{"compound": "amorphous InGaZnO4 (a-InGaZnO4)", "system": "O atom (bonded to 2 In, 1 Ga and 1 Zn; to 1 In and 2 Ga without the defect; 2.39 Å from the defect) at an O vacancy holding one H (charge -1; as H on metal; the missing O was bonded to 1 In and 2 Ga; nearest metals Ga at 1.5 Å, Zn at 1.6 Å, Zn at 2.3 Å, Ga at 2.5 Å and Ga at 3.0 Å)", "method": "r2SCAN", "remark": "not checked against measurements; a learned potential made the glass; metals trap two of the electrons, and in HSE06 such forms are almost never as stable as charge +1; without the cell's charged background, about 0.2 eV higher per unit of positive charge; with the core hole its sign may differ", "initial-state O 1s binding-energy shift (relative to its element's mean in the defect-free film) [eV]": -0.17, "initial-state O 1s binding-energy shift (relative to the same atom without the defect) [eV]": -0.09}
{"compound": "amorphous Ga2O3 (a-Ga2O3)", "system": "O atom (bonded to 3 Ga; 2.75 Å from the defect) at an O vacancy holding one H (charge +1; as H on metal; the missing O was bonded to 3 Ga; nearest metals Ga at 1.8 Å, Ga at 1.8 Å, Ga at 2.6 Å, Ga at 3.1 Å and Ga at 3.4 Å)", "method": "r2SCAN", "remark": "not checked against measurements; a learned potential made the glass; without the cell's charged background, about 0.2 eV higher per unit of positive charge; with the core hole its sign may differ", "initial-state O 1s binding-energy shift (relative to its element's mean in the defect-free film) [eV]": 0.45, "initial-state O 1s binding-energy shift (relative to the same atom without the defect) [eV]": 0.24}
{"compound": "amorphous In2O3", "system": "O atom (bonded to 3 In; 2.86 Å from the defect) at interstitial H (charge -1; as a hydroxyl; nearest metals In at 2.6 Å, In at 2.6 Å, In at 2.8 Å, In at 2.9 Å and In at 3.0 Å)", "method": "r2SCAN", "remark": "not checked against measurements; a learned potential made the glass; it may ionize in a larger cell; metals trap two of the electrons, and in HSE06 such forms are almost never as stable as charge +1; includes a lasting rearrangement of the glass; without the cell's charged background, about 0.2 eV higher per unit of positive charge; with the core hole its sign may differ", "initial-state O 1s binding-energy shift (relative to its element's mean in the defect-free film) [eV]": 0.16, "initial-state O 1s binding-energy shift (relative to the same atom without the defect) [eV]": 0.10}
{"compound": "amorphous oxide with a metal composition of In:Ga:Zn = 2:1:3", "system": "O atom (bonded to 1 In, 1 Ga and 1 Zn; 3.19 Å from the defect) at an O vacancy (charge +2; the missing O was bonded to 2 In, 1 Ga and 1 Zn; nearest metals In at 2.2 Å, Ga at 2.3 Å, In at 2.3 Å, Zn at 2.9 Å and Zn at 3.4 Å)", "method": "r2SCAN", "remark": "not checked against measurements; a learned potential made the glass; includes a lasting rearrangement of the glass; without the cell's charged background, about 0.2 eV higher per unit of positive charge; with the core hole its sign may differ", "initial-state O 1s binding-energy shift (relative to its element's mean in the defect-free film) [eV]": -0.03, "initial-state O 1s binding-energy shift (relative to the same atom without the defect) [eV]": 0.07}
{"compound": "amorphous In-Ga-Zn oxide (In:Ga:Zn = 5:1:6)", "system": "O atom (bonded to 3 In and 1 Zn; 3.70 Å from the defect) at interstitial H (charge -1; as a hydroxyl; nearest metals In at 2.5 Å, In at 2.6 Å, Zn at 2.6 Å, Zn at 2.7 Å and In at 2.9 Å)", "method": "r2SCAN", "remark": "not checked against measurements; a learned potential made the glass; it may ionize in a larger cell; metals trap two of the electrons, and in HSE06 such forms are almost never as stable as charge +1; includes a lasting rearrangement of the glass; without the cell's charged background, about 0.2 eV higher per unit of positive charge; with the core hole its sign may differ", "initial-state O 1s binding-energy shift (relative to its element's mean in the defect-free film) [eV]": -0.19, "initial-state O 1s binding-energy shift (relative to the same atom without the defect) [eV]": -0.20}
{"compound": "amorphous oxide with a metal composition of In:Ga:Zn = 5:1:3", "system": "O atom (bonded to 1 In, 2 Ga and 1 Zn; 2.76 Å from the defect) at an O vacancy (charge +2; the missing O was bonded to 1 Ga and 2 Zn; nearest metals Zn at 2.4 Å, Zn at 2.5 Å, Ga at 2.7 Å, In at 2.9 Å and Ga at 3.4 Å)", "method": "r2SCAN", "remark": "not checked against measurements; a learned potential made the glass; without the cell's charged background, about 0.2 eV higher per unit of positive charge; with the core hole its sign may differ", "initial-state O 1s binding-energy shift (relative to its element's mean in the defect-free film) [eV]": 0.76, "initial-state O 1s binding-energy shift (relative to the same atom without the defect) [eV]": -0.33}
{"compound": "amorphous ternary oxide containing gallium and zinc in a mole ratio of 1 to 5", "system": "O atom (bonded to 3 Zn; 3.25 Å from the defect) at an O vacancy holding two H (charge 0; as two H on metals; the missing O was bonded to 4 Zn; nearest metals Zn at 1.7 Å, Zn at 1.8 Å, Zn at 2.8 Å, Zn at 2.9 Å and Zn at 3.7 Å)", "method": "r2SCAN", "remark": "not checked against measurements; a learned potential made the glass; with the core hole its sign may differ", "initial-state O 1s binding-energy shift (relative to its element's mean in the defect-free film) [eV]": -0.62, "initial-state O 1s binding-energy shift (relative to the same atom without the defect) [eV]": -0.12}
{"compound": "amorphous ternary oxide containing indium and gallium in a mole ratio of 3 to 1", "system": "O atom (bonded to 3 In; 3.85 Å from the defect) at an O vacancy (charge +2; the missing O was bonded to 4 In and 1 Ga; nearest metals Ga at 2.2 Å, In at 2.2 Å, In at 2.4 Å, In at 2.5 Å and In at 2.6 Å)", "method": "r2SCAN", "remark": "not checked against measurements; a learned potential made the glass; includes a lasting rearrangement of the glass; without the cell's charged background, about 0.2 eV higher per unit of positive charge; with the core hole its sign may differ", "initial-state O 1s binding-energy shift (relative to its element's mean in the defect-free film) [eV]": -0.05, "initial-state O 1s binding-energy shift (relative to the same atom without the defect) [eV]": 0.01}
{"compound": "amorphous In-Zn oxide (In:Zn = 1:1)", "system": "O atom (bonded to 3 In and 1 Zn; 3.32 Å from the defect) at an O vacancy holding one H (charge -1; as H on metal; the missing O was bonded to 2 In and 1 Zn; nearest metals In at 1.9 Å, Zn at 2.1 Å, In at 2.2 Å, In at 3.2 Å and Zn at 3.6 Å)", "method": "r2SCAN", "remark": "not checked against measurements; a learned potential made the glass; the structure isn't a minimum in HSE06; it may ionize in a larger cell; metals trap two of the electrons, and in HSE06 such forms are almost never as stable as charge +1; without the cell's charged background, about 0.2 eV higher per unit of positive charge; with the core hole its sign may differ", "initial-state O 1s binding-energy shift (relative to its element's mean in the defect-free film) [eV]": 0.47, "initial-state O 1s binding-energy shift (relative to the same atom without the defect) [eV]": -0.12}
{"compound": "amorphous oxide with a metal composition of In:Ga:Zn = 2:1:1", "system": "O atom (bonded to 1 In, 1 Ga and 2 Zn; 3.87 Å from the defect) at interstitial H (charge -1; as H on metal; nearest metals In at 1.8 Å, In at 1.9 Å, Ga at 2.8 Å, In at 3.4 Å and Ga at 3.5 Å)", "method": "r2SCAN", "remark": "not checked against measurements; a learned potential made the glass; usually not the lowest form at this charge; without the cell's charged background, about 0.2 eV higher per unit of positive charge; with the core hole its sign may differ", "initial-state O 1s binding-energy shift (relative to its element's mean in the defect-free film) [eV]": -0.26, "initial-state O 1s binding-energy shift (relative to the same atom without the defect) [eV]": -0.15}
{"compound": "amorphous ternary oxide containing indium and gallium in a mole ratio of 1 to 1", "system": "O atom (bonded to 3 In; to 3 In and 1 Ga without the defect; 2.26 Å from the defect) at an O vacancy holding one H (charge -1; as H on metal; the missing O was bonded to 3 In and 1 Ga; nearest metals Ga at 1.7 Å, In at 1.8 Å, In at 2.5 Å, Ga at 3.6 Å and Ga at 3.7 Å)", "method": "r2SCAN", "remark": "not checked against measurements; a learned potential made the glass; metals trap two of the electrons, and in HSE06 such forms are almost never as stable as charge +1; without the cell's charged background, about 0.2 eV higher per unit of positive charge; with the core hole its sign may differ", "initial-state O 1s binding-energy shift (relative to its element's mean in the defect-free film) [eV]": -0.58, "initial-state O 1s binding-energy shift (relative to the same atom without the defect) [eV]": -0.15}
{"compound": "amorphous In-Ga-Zn oxide (In:Ga:Zn = 1:3:6)", "system": "O atom (bonded to 1 In and 4 Zn; to 4 Zn without the defect; 2.93 Å from the defect) at an O vacancy (charge +2; the missing O was bonded to 2 Ga and 1 Zn; nearest metals Ga at 1.8 Å, Zn at 2.0 Å, Ga at 2.7 Å, Zn at 3.0 Å and Zn at 3.5 Å)", "method": "r2SCAN", "remark": "not checked against measurements; a learned potential made the glass; includes a lasting rearrangement of the glass; without the cell's charged background, about 0.2 eV higher per unit of positive charge; with the core hole its sign may differ", "initial-state O 1s binding-energy shift (relative to its element's mean in the defect-free film) [eV]": 0.03, "initial-state O 1s binding-energy shift (relative to the same atom without the defect) [eV]": 0.07}